According to r2SCAN, the (112̄0) CoAg surface [P3m1] (d_slab = 4.0 Å) has a near-Fermi-level density of states (DOS, window half-width ≈ 0.2 eV) of 0.471 states/eV per atom and a largest atomic spin magnetic moment of 2.088 Bohr magnetons.
According to r2SCAN, an aluminum atom occupying a tin lattice site (Al_{Sn}) (next to 2 Ge and 2 Si) in Sn₂GeSi₉ [P1] (substituted fraction x = 1/4) (remark: doubtful) has a ΔE_sub of -0.05 eV.